r²SCAN gives orthorhombic Cu2CdGeTe2S2 [Fmm2, no. 42] a centroid of the occupied S 3p PDOS (E_VBM = 0) of -4.21 eV.

r²SCAN gives HfTiSbAs [P63mc] a magnitude of CQ(Ti) of 8.44 MHz, a highest pure quadrupole resonance frequency of titanium of 1.81 MHz, an antimony electric field gradient (Vzz) of -4.19 ×10²¹ V/m², an asymmetry parameter of the electric field gradient at Sb of 0.00, a magnitude of CQ(Sb) of 55.1 MHz and a highest pure quadrupole resonance frequency of antimony of 16.5 MHz.

r2SCAN+rVV10 gives monoclinic TaRu2Te6 [C2/m, no. 12] a Ru 4d PDOS per atom integrated over occupied states of 7.4, a normalized first moment of the occupied Ru 4d projected density of states about EF of -2.70 eV, a Ta 5d PDOS per atom integrated over occupied states of 4.1, a normalized first moment of the occupied Ta 5d projected density of states about EF of -2.95 eV, a Te 5s PDOS per atom integrated over occupied states of 1.8 and a normalized first moment of the occupied Te 5s projected density of states about EF of -11.75 eV.

r²SCAN gives hexagonal Zr5Sn3Sb [P63/mcm, no. 193] a CIE L* of 73, a CIE a* of 6, a CIELAB b* (+ yellow, − blue) of -1 and a CIELAB chroma of 6.